Calculated properties

Crystal, Method, Result
the gas-phase protolysis Hf(OH)I3 + H2O → Hf(OH)2I2 + HI, ωB97X-D3(BJ), first reactant's reacting Hf–I bond length 2.66 Å; Mayer bond index for the Hf-I bond that reacts in the first reactant 1.17; Hirshfeld partial charge on the Hf atom of the first reactant 0.53 e; separation between the H and O atoms of the second reactant's reacting bond 0.96 Å; second-reactant Mayer bond order for the H–O bond that undergoes reaction 1.00
the gas-phase protolysis Hf(N(CH3)2)4 + HI → Hf(N(CH3)2)3I + HN(CH3)2, ωB97X-D3(BJ), "Hf-I bond length in the first product (bond formed by the reaction) 2.74 Å; Hf-I Mayer BO (bond formed, product 1) 0.99; Hirshfeld charge of Hf in the first product 0.60 e; H-N distance (new bond, second product) 1.01 Å; Mayer bond order (MBO) of the newly formed H–N bond in the second product 0.98"